Simulation summary

Al2Ge2O7 in C2/c, (110) surface plane, outermost layer a half-occupied layer of Ge2O2, subsurface O by DFT (r2SCAN) → vertical relaxation of surface germanium (negative towards the centre of the slab) -0.78 Å, vertical relaxation of surface oxygen (negative towards the centre of the slab) -0.11 Å
TiIrSi in Pnma, (210) surface plane, outermost layer Si, subsurface Ti by DFT (r2SCAN) → vertical relaxation of surface silicon (negative towards the centre of the slab) 0.01 Å
ullmannite-type IrSbSe in P213, (210) surface, ending in Sb over Ir by DFT (r2SCAN) → vertical relaxation of surface antimony (negative towards the centre of the slab) 0.06 Å
EuAuIn2 in Cmcm, (001) surface, ending in In over EuAu by DFT (r2SCAN) → vertical relaxation of surface indium (negative towards the centre of the slab) -0.06 Å